When orthorhombic MoMgTeO6 (P21212) is calculated with PBE, the calculated density is 4.44 g/cm^3, the ΔE vs. competing phases is 15 meV atom⁻¹ and the cohesive energy is 5.08 eV per atom. When monoclinic AlCo4P3 (Pc) is calculated with r2SCAN, the calculated density is 6.43 g/cm^3, the ΔE vs. competing phases is 32 meV atom⁻¹, the cohesive energy is 4.58 eV per atom and the DOS at EF is 0.21 per eV per atom. We ran r2SCAN+rVV10 on tetragonal TcK3NCl4 (P4/mmm) and found that its calculated density is 3.18 g/cm^3, its ΔE vs. competing phases is 206 meV atom⁻¹, its cohesive energy is 3.69 eV per atom and its DOS at EF is 0.08 per eV per atom. When tetragonal SnCaN2 (I-42d) is calculated with r2SCAN, the calculated density is 4.91 g/cm^3 and the cohesive energy is 4.29 eV per atom. We ran r2SCAN+rVV10 on tetragonal KBrF (I4/mmm) and found that its calculated density is 3.31 g/cm^3, its ΔE vs. competing phases is -7 meV atom⁻¹ and its cohesive energy is 3.08 eV per atom. We ran r2SCAN+rVV10 on tetragonal UOBr (P4/nmm) and found that its calculated density is 9.22 g/cm^3 and its cohesive energy is 6.16 eV per atom. When rhombohedral AgLiF6 (R-3) is calculated with LDA, the calculated density is 4.39 g/cm^3. We ran r2SCAN on rhombohedral Gd4CON2 (R-3m) and found that its calculated density is 9.00 g/cm^3, its ΔE vs. competing phases is 49 meV atom⁻¹, its cohesive energy is 6.27 eV per atom and its DOS at EF is 0.15 per eV per atom.